DFT results

Task: estimate the HISS result for a-Al2O3/a-In3GaZn2O8 interface with a nearby oxygen vacancy (depth in a-Al2O3 = 1.3 Å, relative to interface 1) (remark: one site in one model; shallow levels aren't counted; a nearby site is lower; a lower state of another sort isn't counted; a lower structure may be missing).
Answer: q for E_VBM ≤ EF ≤ E_CBM in a-In3GaZn2O8 2 e

Task: estimate the HISS result for a-HfO2/a-In3GaZn2O8 interface with a nearby oxygen vacancy (depth in a-HfO2 = 2.0 Å, relative to interface 1) (remark: one site in one model; shallow levels aren't counted; a lower structure may be missing).
Answer: q for E_VBM ≤ EF ≤ E_CBM in a-In3GaZn2O8 2 e